Calculated properties

zincblende TeZn, Al–vacancy complex (Al<sub>Zn</sub>–v<sub>Zn</sub>) by HSE06 -> association energy (> 0 is attractive) for Fermi level at the valence band maximum 0.17 eV, association energy (> 0 is attractive) for Fermi level in the middle of the gap 0.70 eV, association energy (> 0 is attractive) for Fermi level at the conduction band minimum 0.70 eV, association energy (> 0 is attractive) for neutral pair from neutral constituents 2.41 eV
HfO2 in Pca21, F on O's site next to Sr on Hf's site by HSE06 -> association energy (> 0 is attractive) for (F<sub>O</sub>–Sr<sub>Hf</sub>)<sup>1-</sup> from F<sub>O</sub><sup>1+</sup> + Sr<sub>Hf</sub><sup>2-</sup> 0.85 eV, association energy (> 0 is attractive) for (F<sub>O</sub>–Sr<sub>Hf</sub>)<sup>3-</sup> from F<sub>O</sub><sup>1-</sup> + Sr<sub>Hf</sub><sup>2-</sup> 0.38 eV
wurtzite GaN, Li–vacancy complex (Li<sub>Ga</sub>–v<sub>N</sub>) by HSE06 -> association energy (> 0 is attractive) for Fermi level at the valence band maximum 1.88 eV, association energy (> 0 is attractive) for Fermi level in the middle of the gap 1.97 eV, association energy (> 0 is attractive) for Fermi level at the conduction band minimum 1.86 eV, association energy (> 0 is attractive) for neutral pair from neutral constituents 4.49 eV
monoclinic O<sub>2</sub>Zr, N–Sc complex (N<sub>O</sub>–Sc<sub>Zr</sub>) by PBE0 (remark: the host may rearrange around N_O(+3)) -> association energy (> 0 is attractive) for (N<sub>O</sub>–Sc<sub>Zr</sub>)<sup>2+</sup> from N<sub>O</sub><sup>3+</sup> + Sc<sub>Zr</sub><sup>1-</sup> 1.17 eV
bixbyite In<sub>2</sub>O<sub>3</sub> in Ia-3, #206, Ga–H complex (Ga<sub>In</sub>–H<sub>i</sub>) by r2SCAN -> association energy (> 0 is attractive) for (Ga<sub>In</sub>–H<sub>i</sub>)<sup>1+</sup> from Ga<sub>In</sub><sup>0</sup> + H<sub>i</sub><sup>1+</sup> 0.23 eV
low quartz (O<sub>2</sub>Si), C–Zr complex (C<sub>O</sub>–Zr<sub>Si</sub>) by PBE0 (remark: C_O–Zr_Si(-2) has rearranged away from the named sites) -> association energy (> 0 is attractive) for (C<sub>O</sub>–Zr<sub>Si</sub>)<sup>2-</sup> from C<sub>O</sub><sup>2-</sup> + Zr<sub>Si</sub><sup>0</sup> 1.26 eV
HfZrO4 in Pc, Mg on Hf's site next to Mg on Hf's site, an ordered alloy by HSE06 (remark: Mg_Hf–Mg_Hf(-4) can rearrange into a lower defect; Mg_Hf–Mg_Hf(-4) may not be converged) -> association energy (> 0 is attractive) for Fermi level in the middle of the gap -0.56 eV, association energy (> 0 is attractive) for Fermi level at the conduction band minimum -0.56 eV
monoclinic GaInO<sub>4</sub>Zn in P2/m, #10, W–vacancy complex (W<sub>In</sub>–v<sub>Zn</sub>), alloy with ordered site occupancy by HSE06 -> association energy (> 0 is attractive) for (W<sub>In</sub>–v<sub>Zn</sub>)<sup>0</sup> from W<sub>In</sub><sup>2+</sup> + v<sub>Zn</sub><sup>2-</sup> 1.67 eV